| Compound | Case | Theory | Remark | Result |
|---|---|---|---|---|
| amorphous Si3N4 with 4.3 NH2 and 4.3 NH per nm², carrying the product of N-H* + MoCp2H2 → N-MoH2(C5H5)* + CpH | reaction MoH2(C5H5)* + H2 → MoH3* + CpH, surface cell area 1.16 nm² | HSE06-D3(BJ)//r²SCAN+rVV10 | not checked against measurements; a lower path may exist; includes a rearrangement of the surface; its edge-sharing tetrahedra may be unusually reactive; one patch of a glass that a learned potential made; the slab has a lower form | activation barrier (from the adsorbed state) 0.70 eV |
| amorphous HfO2 slab terminated by 6.7 F per nm² | reaction MoO2Cl2 → MoO2Cl* + Cl* (with one of the surface's O pulled off it and onto the Mo in the product's settled form), surface cell area 1.19 nm² | r²SCAN+rVV10 | this method missed its lab check on barriers; includes a rearrangement of the surface; one patch of a glass that a learned potential made; the slab has a lower form | activation barrier (from the adsorbed state) 0.57 eV |
| bare TiN(100) slab | reaction Mo(CO)6 → Mo(CO)5* + CO* at a full inhibitor layer of 1,3-dimethylimidazol-2-ylidene (bound by IMe → C5H7N2* + ½ H2; 3.4 per nm²), surface cell area 1.78 nm² | r²SCAN+rVV10 | not checked against measurements; an unconfirmed saddle; its electronic state is in doubt; the adsorbed precursor is ionized, so this holds only at about one per cell | activation barrier (from the adsorbed state) 0.50 eV |
| pristine Mo(110) | reaction Ru(acac)2(CO)2 → Ru(acac)(CO)2* + acac* (Ru(acac)2(CO)2 = bis(acetylacetonato)dicarbonylruthenium), surface cell area 1.54 nm² | rev-vdW-DF2//r²SCAN+rVV10 | r2SCAN+rVV10 missed its lab check on barriers; a higher saddle may lie on the way; a lower path may exist; a structure isn't fully relaxed; an unconfirmed saddle; the adsorbed molecule has a nearly broken bond; the saddle may be that of another motion | activation barrier (from the adsorbed state) 0.05 eV |
| Si(100)-(2×1), with one H on each dimer atom, carrying the product of Ru(dmbd)(CO)3 → Ru(dmbd)(CO)2* + CO | reaction Ru(dmbd)(CO)2* + H2 → RuH(CO)2(dmbd·H)* (and then RuC8H12O2 leaves to the gas), surface cell area 1.18 nm² | rev-vdW-DF2//r²SCAN+rVV10 | not checked against measurements; an approximate top, which may be no true saddle | activation barrier (from the adsorbed state) 1.24 eV; transition-state energy (relative to the separated reactants) 1.17 eV |
| dimerized (100) face of Si0.5Ge0.5 (2×1 reconstruction, every dimer atom singly H-terminated) | reaction Ge-H* + Hf(NEtMe)4 → Ge-Hf(NEtMe)3* + HNEtMe (Hf(NEtMe)4 = tetrakis(ethylmethylamido)hafnium), surface cell area 1.22 nm² | optB88-vdW//r²SCAN+rVV10 | r2SCAN+rVV10 missed its lab check on barriers; crowded by its periodic images; one random arrangement of the alloy | activation barrier (from the adsorbed state) 0.30 eV; transition-state energy (relative to the separated reactants) -0.79 eV |
| alpha-cristobalite SiO2(101) with 4.9 surface Si-H sites/nm² | reaction HfCp(NMe2)3 → Hf(C5H5)(NMe2)2* + NMe2* (opening one of the surface's Si-O bonds; HfCp(NMe2)3 = (cyclopentadienyl)tris(dimethylamido)hafnium), surface cell area 1.63 nm² | ωB97M-V//r²SCAN+rVV10 | r2SCAN+rVV10 missed its lab check on barriers; a lower path may exist | activation barrier (from the adsorbed state) 2.58 eV; transition-state energy (relative to the separated reactants) 1.83 eV |
| W(110) surface covered by half a monolayer of oxygen on triply coordinated sites in a (2×1) pattern | reaction MoO2Cl2 → MoOCl2* + O*, surface cell area 1.13 nm² | r²SCAN+rVV10 | this method missed its lab check on barriers; a bond of the adsorbed molecule is much longer than in the gas; a higher saddle may lie on the way; a structure isn't fully relaxed; the path was followed in a higher electronic state | activation barrier (from the adsorbed state) 0.26 eV |
| bare Co(0001) | reaction [C2H3O2]* + CoCp2 → C5H5* + [C2H3O2]Co(C5H5)* (CoCp2 = bis(cyclopentadienyl)cobalt) at a full inhibitor layer of acetic acid (bound by AcOH → C2H3O2* + ½ H2; 6.8 per nm²), 1.47 nm² cell | rev-vdW-DF2//r²SCAN+rVV10 | not checked against measurements; a structure isn't fully relaxed; from a constrained structure, not a true saddle; its electronic state is in doubt | activation barrier (from the adsorbed state) 4.05 eV |
| hydroxylated monoclinic ZrO2(-111), with 4.5 bridging OH per nm², carrying the product of O-H* + Ru(PhEt)(Et-chd) → O-Ru(PhEt)(Et-chd·H)* | reaction Ru(PhEt)(Et-chd·H)* + H2 → RuH(PhEt)* + Et-chd·H2, surface cell area 1.33 nm² | HSE06-D3(BJ)//r²SCAN+rVV10 | not checked against measurements; a lower path may exist; its electronic state is in doubt; the saddle may be that of another motion | activation barrier (from the adsorbed state) 1.45 eV; transition-state energy (relative to the separated reactants) 1.22 eV |
| pristine Ru(0001) | reaction C11H19O2* + H2O → Hthd + OH* at a full inhibitor layer of 2,2,6,6-tetramethyl-3,5-heptanedione (enol) (bound by Hthd → C11H19O2* + ½ H2; 1.9 per nm²), surface cell area 1.57 nm² | RPBE//r²SCAN+rVV10 | r2SCAN+rVV10 missed its lab check on layers' densities and losses; the reference surface relaxed to a lower form | activation barrier (from the adsorbed state) 0.52 eV; transition-state energy (relative to the separated reactants) 0.11 eV; reaction energy (from the separated reactants to the adsorbed products) 0.06 eV; reaction energy (from the separated reactants to the separated products) -3.16 eV; desorption energy of the gaseous product -3.22 eV |
| Ge(100)-(2×1), with one H on each dimer atom | reaction PH2(tBu) → PH(tBu)* + H* (PH2(tBu) = (tert-butyl)phosphine), 1.28 nm² cell | ωB97M-V//r²SCAN+rVV10 | r2SCAN+rVV10 missed its lab check on barriers | activation barrier (from the adsorbed state) 1.38 eV; transition-state energy (relative to the separated reactants) 0.94 eV |
| bare Cu(110) | reaction RuO4 → RuO3* + O*, 1.08 nm² cell | r²SCAN+rVV10 | this method missed its lab check on barriers | activation barrier (from the adsorbed state) 0.71 eV; transition-state energy (relative to the separated reactants) -4.24 eV |
| amorphous Ta2O5 at 4.7 OH·nm⁻² bearing the O-Ru(EtCp)* species left when Ru(EtCp)(dmpd) reacts with O-H* and loses its dmpd ligand as Hdmpd | reaction Ru(EtCp)* + H2 → RuH* + EtCpH, surface cell area 1.27 nm² | r²SCAN+rVV10 | not checked against measurements; a bond of the adsorbed molecule is much longer than in the gas; from a constrained structure, not a true saddle; one patch of a glass that a learned potential made; the precursor's own reaction is doubtful; the slab has a lower form | activation barrier (from the adsorbed state) 0.81 eV |
| native oxide of Co metal (wurtzite CoO(0001) model, 5.7 bridging OH groups per nm²) | reaction Ru(PhEt)(Et-chd) → C16H21Ru* + H* (by C-H scission, and then H2O leaves to the gas, taking the surface's OH with it; Ru(PhEt)(Et-chd) = (1-ethyl-1,4-cyclohexadiene)(ethylbenzene)ruthenium), surface cell area 1.40 nm² | rev-vdW-DF2//r²SCAN+rVV10 | r2SCAN+rVV10 missed its lab check on barriers; a lower path may exist; crowded by its periodic images; this method nearly closes the oxide's gap | activation barrier (from the adsorbed state) 1.24 eV |